Computed values

When monoclinic double perovskite La2MnFeO6 is calculated with DFT (PBE), the computed band gap Eg is 0.00 eV.